DFT results

r2SCAN+U shifted to the HSE06 gap run on CoSbAsO6 [P-31c, #163] finished: n(0) = 1.97, high-frequency dielectric constant ε∞ = 3.87, RI at 589 nm = 2.01, long-wavelength birefringence = 0.078, 589 nm birefringence = 0.078, V-number = 35
r2SCAN shifted to the HSE06 gap + spin-orbit coupling run on Bi3S4Cl [C2/m, #12] finished: n(0) = 3.77, high-frequency dielectric constant ε∞ = 14.2, RI at 589 nm = 4.48, long-wavelength birefringence = 0.287, 589 nm birefringence = 0.537, direct absorption edge (α = 1 μm⁻¹) = 0.81 eV